Computed values

Compound	System	Functional	Remark	Result
reaction (CH3)2NNH2* → N(CH3)2* + NH2* on Ir(111) precovered with 1.9 hfac per nm²	1.61 nm² cell, hfac: hexafluoroacetylacetonate	r2SCAN+rVV10//rev-vdW-DF2	the same calculation in rev-vdW-DF2 missed its lab check on clean surfaces' barriers	energy barrier for the surface reaction from the adsorbed initial state 0.48 eV
the reaction Ni(acac)2* → Ni(acac)* + acac* on Al-terminated NiAl(100)	acac: acetylacetonate	RPBE//rev-vdW-DF2	-	energy barrier for the surface reaction from the adsorbed initial state 0.35 eV; transition-state energy relative to the gas-phase reactant -3.41 eV
reaction AlH3(N(CH3)3)* → AlH2(N(CH3)3)* + H* on Rh(111) precovered with 1.9 acac per nm²	1.57 nm² cell, acac: acetylacetonate	RPBE//rev-vdW-DF2	it may split as it lands; the top lies below the separated reactants or products	energy barrier for the surface reaction from the adsorbed initial state -0.08 eV
conversion of adsorbed HCOOH to adsorbed CHOH plus adsorbed oxygen on Ru(0001) covered beforehand by 1.3 COD per nm²	1.59 nm² cell, cod: 1,5-cyclooctadiene	optB88-vdW//rev-vdW-DF2	the same calculation in rev-vdW-DF2 missed its lab check on clean surfaces' barriers	energy barrier for the surface reaction from the adsorbed initial state 0.70 eV
the reaction CH3CH2CH3* → CH3CHCH3* + H* on Al/Cu-terminated θ-CuAl2(101)	-	rev-vdW-DF2	this method missed its lab check	energy barrier for the surface reaction from the adsorbed initial state 1.49 eV; transition-state energy relative to the gas-phase reactant 1.21 eV
elementary step CH3Cl* → CH3* + Cl* at the Hf/N-terminated (100) surface of HfN	-	rev-vdW-DF2	this method missed its lab check	energy barrier for the surface reaction from the adsorbed initial state 0.12 eV; transition-state energy relative to the gas-phase reactant -0.46 eV
the reaction CH3CH2I* → CH2CH2I* + H* on Mo(110) precovered with 1.7 PhEt per nm²	1.75 nm² cell, PhEt: ethylbenzene	optB88-vdW//rev-vdW-DF2	the same calculation in rev-vdW-DF2 missed its lab check on clean surfaces' barriers; the layer rearranges into a higher form than its reference, and a lower one may exist; the search may have missed a lower arrangement of the layer; the saddle is mainly another motion than the bond's breaking; a reactant or product has no intact minimum; further bonds break past the saddle	energy barrier for the surface reaction from the adsorbed initial state 0.28 eV
elementary step Al(CH3)3* → Al(CH3)2* + CH3* over the Al termination of RuAl(100) in the presence of preadsorbed chlorine (5.6 atoms/nm²)	lateral cell area: 1.07 nm²	r2SCAN+rVV10//rev-vdW-DF2	the same calculation in rev-vdW-DF2 missed its lab check on clean surfaces' barriers; the search may have missed a lower arrangement of the layer	energy barrier for the surface reaction from the adsorbed initial state 0.70 eV; reverse activation barrier from the separately adsorbed products 0.72 eV; transition-state energy relative to the gas-phase reactant -1.51 eV; change in apparent activation energy relative to the clean surface, both measured from the gas phase -0.93 eV